Simulation summary

Formula & Space group & Case & Theory & Remark & E$_{surf}$ [J m-2] & experiment \\
\hline
NbWO4 & P-421m & (100) surface, 4.9 Å film & PBE & doubtful: it includes the strain energy of another functional's geometry & 1.36 & - \\
PtCuAl2 & P21 & (100) surface, 9.5 Å film & MACE-MPA-0 (machine-learned potential) & - & 1.53 & - \\
(010)-oriented orthorhombic Ta$_{2}$O$_{5}$ surface & Cmmm & d$_{slab}$ = 6.5 Å & PBE & doubtful: it includes the strain energy of another functional's geometry & 0.65 & - \\
SnSiO4 & P21 & (100) surface, 9.3 Å film & PBE & - & 0.35 & - \\
(11$\bar{2}$0)-oriented trigonal AlBN$_{2}$ surface & P3m1 & d$_{slab}$ = 7.1 Å & r²SCAN & doubtful: it includes the strain energy of another functional's geometry & 1.21 & - \\
(110)-oriented tetragonal ordered Hf$_{0.5}$Zr$_{0.5}$O$_{2}$ surface & I4$_{1}$/a & d$_{slab}$ = 3.6 Å & PET-MAD-S 1.6 (machine-learned potential) & - & 1.10 & - \\
(010)-oriented orthorhombic Sc$_{2}$InN$_{3}$ surface & Immm & d$_{slab}$ = 6.9 Å & PBE & - & 0.96 & - \\
(11$\bar{2}$0)-oriented trigonal GaAlNAs surface & P3m1 & d$_{slab}$ = 7.2 Å & PBE & - & 0.08 & - \\
(110)-oriented monoclinic Fe$_{3}$Ni$_{2}$ surface & C2/m & d$_{slab}$ = 3.7 Å & PBEsol & - & 2.75 & - \\
(110)-oriented chalcopyrite MgSiN$_{2}$ surface & - & d$_{slab}$ = 4.9 Å & PBE & - & 2.02 & - \\
low quartz (SiO$_{2}$) & - & (0001) surface plane, d$_{slab}$ = 9.1 Å & SevenNet-l3i5+D3(BJ) (machine-learned potential) & - & 2.41 & SiO2 (quartz, P3121): mean surface energy 0.78 J/m² (powder) \\
(11$\bar{2}$0)-oriented rhombohedral BAlAsBi surface & R3m & d$_{slab}$ = 3.9 Å & MS2 & doubtful: it includes the strain energy of another functional's geometry & 0.66 & - \\
LaTe2 & Pma2 & (100) surface, 6.8 Å film & BLYP & doubtful: it includes the strain energy of another functional's geometry & 0.46 & - \\
(11$\bar{2}$0)-oriented rhombohedral ordered HgS$_{0.5}$Te$_{0.5}$ surface & R3m & d$_{slab}$ = 8.7 Å & PBE+D3 & doubtful: it includes the strain energy of another functional's geometry & 0.21 & - \\
(100)-oriented orthorhombic CaMnO$_{3}$ surface & Pnma & d$_{slab}$ = 5.3 Å & PBEsol & not the ground state & 1.03 & - \\
Al2InGa3Sb6 & P31m & (10-10) surface, 13.1 Å film & PET-OMAD-S (machine-learned potential) & - & 0.50 & - \\
Al2PAs & P3m1 & (11-20) surface, 3.9 Å film & LDA & - & 0.79 & - \\
NiSi2 & Fm-3m & (110) surface, 5.8 Å film & LDA & doubtful: it includes the strain energy of another functional's geometry & 1.71 & - \\
(101)-oriented tetragonal KFe$_{2}$As$_{2}$ surface & I4/mmm & d$_{slab}$ = 7.2 Å & PET-OMat-S (machine-learned potential) & - & 0.80 & - \\
(11$\bar{2}$0)-oriented rhombohedral Nb$_{2}$CN surface & R$\bar{3}$m & d$_{slab}$ = 4.7 Å & PBEsol & - & 3.05 & - \\
(100)-oriented monoclinic TiMo$_{5}$ surface & P2/m & d$_{slab}$ = 11.0 Å & EAM (force field) & - & 2.59 & - \\
(110)-oriented tetragonal Pb$_{3}$SnSeTe$_{3}$ surface & P4/mmm & d$_{slab}$ = 16.1 Å & SevenNet-0 (machine-learned potential) & - & 0.13 & - \\
(100)-oriented theta-Al$_{2}$O$_{3}$ surface & - & d$_{slab}$ = 17.2 Å & revPBE+D3(BJ) & doubtful: it includes the strain energy of another functional's geometry & 1.20 & Al2O3 (phase not stated): mean surface energy 0.905 J/m² (face) \\
(100)-oriented tetragonal In$_{2}$GaSb$_{3}$ surface & I$\bar{4}$m2 & d$_{slab}$ = 9.2 Å & PBE & - & 0.36 & - \\
(001)-oriented monoclinic PdNi$_{5}$Al$_{6}$ surface & C2/m & d$_{slab}$ = 6.1 Å & BLYP & doubtful: it includes the strain energy of another functional's geometry & 1.09 & - \\
(100)-oriented orthorhombic In$_{2}$GaNAs$_{2}$ surface & Imm2 & d$_{slab}$ = 3.9 Å & SevenNet-l3i5 (machine-learned potential) & - & 0.27 & - \\
(110)-oriented tetragonal PbBi surface & P4/mmm & d$_{slab}$ = 12.5 Å & WC & doubtful: it includes the strain energy of another functional's geometry & 0.43 & - \\
ZrAs2 & Pnma & (001) surface, 13.5 Å film & PBEsol & - & 1.48 & - \\
(100)-oriented monoclinic ordered Hf$_{0.5}$Ti$_{0.5}$O$_{2}$ surface & C2/m & d$_{slab}$ = 12.1 Å & MACE-MPA-0 (machine-learned potential) & - & 0.73 & - \\
(100)-oriented orthorhombic TiCrO$_{4}$ surface & Pmn2$_{1}$ & d$_{slab}$ = 4.4 Å & WC & doubtful: it includes the strain energy of another functional's geometry & 1.45 & - \\
Au2AgPd & P-6m2 & (11-20) surface, 5.8 Å film & EAM (force field) & - & 1.26 & - \\
(110)-oriented tetragonal V$_{2}$CN surface & P4/mmm & d$_{slab}$ = 6.2 Å & PBEsol & doubtful: it includes the strain energy of another functional's geometry & 1.52 & - \\